First-principles data

formula  space group  case  theory  remark  result
wurtzite ZnO  P63mc  Mg_Zn-V_Zn pair, charge -1, spin 1/2, about Cs symmetry, nucleus: Zn with 4 O at 1.92 to 2.01 Å, 2.01 Å from the atom with the most spin  DD-PBE0 on HSE06 geometries  -  quadrupole coupling eQVzz/h of ⁶⁷Zn 16.5 MHz; net spin on the atom (in its Voronoi cell) 0.008 electrons
CF3C(O)CC(CF3)O adsorbed on the Al-terminated θ-CuAl2(001) surface  -  -  optB88-vdW//rev-vdW-DF2  the same calculation in rev-vdW-DF2 missed its lab check  formation energy (against H2O(g), CH4(g), HF(g) and H2(g)) 6.71 eV
hcp Ru (10-11)[1-210] symmetric tilt grain boundary containing Si  -  substituting for Ru 2.3 Å from the boundary plane, one solute atom per 0.66 nm²  r²SCAN  this method missed its lab check  segregation energy from a substitutional site in bulk Ru (negative if bound) -0.13 eV
dissociation of an isolated ZrCl3(NC4H8) molecule into ZrCl2(NC4H8) and Cl⁻ upon capture of a free electron  -  ligand: pyrrolidino  r2SCAN-D4//ωB97X-D3(BJ)  not checked against measurements  thermochemical threshold energy at 0 K 1.46 eV
aqueous-phase C3H6NO2⁻  -  singlet; ligand, in any protonation state: β-alaninate  ωB97M-V/SMD//B3LYP-D4 with no outer waters  -  HOMO energy -9.236 eV; LUMO energy (may be a diffuse state) 1.227 eV; continuum solvation energy -305.6 kJ/mol; dipole moment (about the center of mass) 9.16 D
the aqueous cleavage of the Si-Si bond of Si(GeH3)(SiH3)(OH)-SiH3 (a cluster model of SiGe) by HF2⁻  -  3 further explicit waters, etchant at 1 mol/L, an alternative to the lowest path found, associative path  LC-ωPBE-D3(BJ)/SMD//B3LYP-D4  this method missed its lab check  Gibbs energy barrier at 25 °C (largest rise from the reactants or any minimum reached first) 102.2 kJ/mol
amorphous oxide with a metal composition of In:Ga:Zn = 2:1:1  -  In atom (bonded to 5 O; to 4 O without the defect; 2.53 Å from the defect) at interstitial H (charge -1; as a hydroxyl; nearest metals In at 2.5 Å, In at 2.7 Å, Zn at 2.7 Å, In at 2.8 Å and Ga at 3.0 Å)  r²SCAN  such values missed their lab check, which had only other elements; a learned potential made the glass; metals trap two of the electrons, and in HSE06 such forms are almost never as stable as charge +1; includes a lasting rearrangement of the glass  quadrupole coupling C_Q of ¹¹⁵In 141 MHz; field-gradient asymmetry η 0.49
Si(100) (2×1) reconstructed surface with every dimer atom capped by one H  -  reaction HfCp(OMe)3 → Hf(C5H5)(OMe)2* + OMe* (opening one of the surface's Si-Si bonds; HfCp(OMe)3 = (cyclopentadienyl)trimethoxohafnium), 1.18 nm² cell  ωB97M-V//r2SCAN+rVV10  not checked against measurements  reaction energy (from the separated reactants to the adsorbed products) 0.87 eV
hydroxylated α-cristobalite SiO2(101) with 4.9 single silanols per nm²  -  reaction O-H* + SiMe3(OEt) → O-SiMe3* + EtOH (first ligand exchange), 1.63 nm² cell  transition-state theory on HSE06-D3(BJ)//r2SCAN+rVV10  r2SCAN+rVV10 missed its lab check on barriers  log10 of the rate constant of crossing the barrier in s⁻¹ (from the adsorbed state, 100 °C) -7.2; log10 of the rate constant of crossing the barrier in s⁻¹ (from the adsorbed state, 200 °C) -3.3; log10 of the rate constant of crossing the barrier in s⁻¹ (from the adsorbed state, 300 °C) -0.8; log10 of the rate constant of crossing the barrier in s⁻¹ (from the adsorbed state, 400 °C) 1.0
β-Si3N4 (0001) slab with 6.0 surface NH2 and 6.0 surface NH per square nanometer  -  etch step (*N)2(*NH)Si(NH2) + H2O(g) → (*N)2Si(NH2)(OH)···*NH2 (H2O adding across the Si-N back bond (to *NH)), 1.50 nm² cell  ωB97M-V//r2SCAN+rVV10  r2SCAN+rVV10 missed its lab check on barriers  activation barrier (from the adsorbed state) 2.02 eV; transition-state energy (relative to the separated reactants) 1.63 eV; reverse barrier 0.58 eV
antiparallel bilayer of GaSe-type AlS on H-MoTe2 midway between AbA BaaB and AbA CbbC stacking  -  sites lettered from the bottom, anions in capitals, strained to a common lattice  HSE06-D3(BJ) on r2SCAN+rVV10 geometries  not checked against measurements; sensitive to the layer spacing, which this method didn't relax  energy relative to AbA BaaB stacking 28.54 meV per unit cell
Zn/Hf co-substituted wurtzite Al0.75Sc0.25N with cation-site fractions of 4.17% Zn and 4.17% Hf  -  stress-free, one quasi-random Al32Sc12Hf2Zn2N48 cell  LDA  not checked against measurements  lattice constant a 3.230 Å; lattice constant c 4.949 Å
SiH3 + Br⁺ + 2e⁻ channel in the electron ionization of gas-phase SiH3Br  -  -  PBE0-D3(BJ)//ωB97X-D3(BJ)  not checked against measurements  thermochemical threshold energy at 0 K 15.60 eV
ScAl7N8  Cm  Ge on Sc's site, an ordered alloy, with the pure elements as reservoirs  r2SCAN with HSE06 band edges  not checked against measurements  formation energy with Fermi level in mid gap 2.35 eV; most stable charge with Fermi level in mid gap 1 e
Mo_5 cluster on the clean Ti-terminated TiN(111) surface  -  lowest form found, unreacted with the surface  PBEsol  the same calculation in r2SCAN+rVV10 missed its lab check; includes a change of the slab's own moment; the slab's magnetism may be an artefact  energy per atom relative to the bulk metal 1.01 eV; binding energy per atom against free atoms (positive if bound) 6.11 eV; energy to split into adsorbed clusters of 3 and 2 atoms 1.12 eV
fluorinated m-HfO2(-111) (18.3 F/nm²)  -  one impact of a neutral 35 eV Ar atom, incident along the normal, aimed at a point 0.1 Å from the highest Hf atom, on a line that passes 0.54 Å from F 1.8 Å above the top and 0.10 Å from Hf at the top, slab at 0 K, depths below the host's highest atom, negative above it  r2SCAN molecular dynamics  one trajectory, not a mean  gain in potential energy (at 36 fs) 13.94 eV; gain in potential energy (at 49.5 fs) 12.58 eV; gain in potential energy (at 78.9 fs) 17.16 eV; gain in potential energy (at 106.6 fs) 19.46 eV; gain in potential energy (at 146.3 fs) 18.49 eV; gain in potential energy (at 172.2 fs) 16.63 eV
an isolated pair of neutral Fe and Pt atoms  -  lowest electronic state found, relative to the separate atoms  scalar-relativistic LDA  not checked against measurements  interaction energy (0.7 Å apart) 726.4 eV; interaction energy (0.8 Å apart) 409.2 eV; interaction energy (0.9 Å apart) 238.1 eV
zinc blende BAs  -  Co_B, charge -1, 3 unpaired electrons, no free-carrier scattering, 1e20 defects/cm³, 300 K, relaxation-time approximation  r2SCAN + T-matrix and Boltzmann transport  this method missed its lab check on dopants that give free carriers; leaves out scattering by the defect's spin or reorientation  phonon frequency (below which 50% of the heat is carried) 3.4 THz; phonon mean free path (below which 50% of the heat is carried) 220 nm
a-InGaZnO4 (low density, 4.75 g/cc)  -  Ga atom (bonded to 4 O at 1.79 to 1.86 Å), defect-free, quenched sample 7  HSE06 on r2SCAN geometries  such values missed their lab check; a learned potential made the glass  quadrupole coupling C_Q of ⁷¹Ga -9.4 MHz
MoP  P-6m2  free-standing 1.58 nm diameter [2-1-10] nanowire, 44 atoms per repeat, as Mo22P22, 300 K, current along the wire  PBEsol on rescaled r2SCAN geometries  not checked against measurements; functionals differ widely on its moments; the k-mesh may miscount a channel  ballistic conductance 10.7 G₀; ballistic conductance per cross-sectional area 0.430 ×10¹⁵ S/m²; ratio to the bulk's ballistic conductance per area 0.684; ratio to the bulk's conductivity (at the same constant relaxation time) 0.315
CoI2 adsorbed on the Co(0001) surface  -  -  r2SCAN+rVV10//rev-vdW-DF2  the same calculation in rev-vdW-DF2 missed its lab check  adsorption energy (negative if bound) -4.14 eV; formation energy (against Co(s), HI(g) and H2(g)) -3.63 eV
YAl3  P63/mmc  Y_Al  r2SCAN + dilute-defect thermodynamics  not checked against measurements  effective formation energy at low temperature (stoichiometric crystal) 3.05 eV
zinc blende SiGe  F-43m  Ga_Si-V_Si pair, an ordered alloy, net spin 1 μB at charge -2 and 0 μB at charge -3  HISS  the same atoms are lower as another defect; the pair isn't bound at some charges; this method missed its lab check  transition level above valence band (-2/-3) 1.27 eV; transition level below conduction band (-2/-3) 0.08 eV
B-substituted wurtzite Ga0.75Sc0.25N (2.08% cation-site substitution)  -  stress-free, one quasi-random Ga35Sc12BN48 cell  r2SCAN+rVV10  -  effective coordination number of N 3.8; mean bond length of N 1.960 Å
C  Fd-3m  interstitial N, charge -1, no free-carrier scattering, 1e20 defects/cm³  PBEsol (partly with r2SCAN force constants) + T-matrix and Boltzmann transport  the same calculation in r2SCAN missed its lab check on dopants that give free carriers; from a small supercell, whose images affect the defect strongly  mean phonon-defect scattering rate from the force-constant change alone (4 THz) 0.10 ns⁻¹; mean phonon-defect scattering rate from the force-constant change alone (6 THz) 0.60 ns⁻¹; mean phonon-defect scattering rate from the force-constant change alone (8 THz) 2.9 ns⁻¹; mean phonon-defect scattering rate from the force-constant change alone (12 THz) 18 ns⁻¹; mean phonon-defect scattering rate from the force-constant change alone (16 THz) 80 ns⁻¹; mean phonon-defect scattering rate from the force-constant change alone (24 THz) 80 ns⁻¹
non-crystalline Al2O3 with 7.2 surface OH groups per square nanometer  -  reaction Mo(CO)6 → Mo(CO)5* + CO at a full inhibitor layer of acetylacetone (enol) (bound by Hacac + OH* → C5H7O2* + H2O; 3.6 per nm²), less one molecule per cell,, 1.11 nm² cell  r2SCAN+rVV10  not checked against measurements; one patch of a glass that a learned potential made; the slab has a lower form  transition-state energy (relative to the separated reactants) 1.15 eV; activation barrier (from the adsorbed state) 1.65 eV; reaction energy (from the separated reactants to the adsorbed products) 0.89 eV; reaction energy (from the separated reactants to the separated products) 0.72 eV
gaseous BCl3(SMe2)  -  name: trichloro(dimethyl sulfide)boron  ωB97X-D3(BJ)  -  zero-point energy 2.359 eV
perovskite (SrTiO3)_8 cell with 1 Sr missing and Ta occupying 2 of the Ti positions  -  lowest arrangement found, stress-free, space group P2, pseudocubic axes a ≤ b ≤ c  LDA  not checked against measurements  lattice constant a 3.849 Å; lattice constant b 3.856 Å; lattice constant c 3.912 Å; volume per formula unit 58.05 Å³; mean bond angle at the anions that join octahedra 168.9 degrees; largest deviation of a cell angle from 90° 0.2 degrees
bare Cu(111)  -  bis(cyclopentadienyl)ruthenium adsorbed on a full inhibitor layer of butanethiol (bound by BuSH → C4H9S* + ½ H2; 6.1 per nm²), less one molecule per cell,, 1.48 nm² cell, gas at 10 Pa  transition-state theory on r2SCAN+rVV10  not checked against measurements; with estimated vibrations  log10 of the equilibrium fractional coverage by the intact molecule, ignoring reactions (250 °C) -8.4
CaTiO3 perovskite with 2 Y on Ca sites and 1 calcium vacancy per 8 f.u.  -  lowest arrangement found, stress-free, space group Pm, pseudocubic axes a ≤ b ≤ c  r2SCAN+rVV10  this method missed its lab check; the perovskite cell's tilts and polarity may come from its cation order; the cell is polar, so this may be a frozen ferroelectric's response  soft-mode frequency along a 123 cm-1; soft-mode frequency along b 86 cm-1; soft-mode frequency along c 158 cm-1; soft-mode share of the ionic permittivity along a 0.45; soft-mode share of the ionic permittivity along b 0.56; soft-mode share of the ionic permittivity along c 0.14
pair of neutral Si and Hg atoms in vacuum  -  lowest electronic state found, relative to the separate atoms  scalar-relativistic PBE0  not checked against measurements  interaction energy (0.25 Å apart) 10421.7 eV; interaction energy (0.3 Å apart) 6683.5 eV; interaction energy (0.35 Å apart) 4502.9 eV; interaction energy (0.4 Å apart) 3140.0 eV; interaction energy (0.45 Å apart) 2235.1 eV; interaction energy (0.5 Å apart) 1620.7 eV
aqueous conversion of [Bi(CH3N5)(OH)(H2O)5]²⁺ (distorted pentagonal bipyramidal, singlet, ligand bound by 1 ring N, protonated at ring N) to [Bi(CH3N5)(OH)(H2O)4]²⁺ (pentagonal pyramidal, singlet, ligand bound by 1 ring N, protonated at ring N)  -  balanced by liquid water; ligand, in any protonation state: 5-aminotetrazolate  PBE0-D3(BJ)/SMD//B3LYP-D4 with no outer waters  not checked against measurements  standard Gibbs energy change at 25 °C -1.3 kJ/mol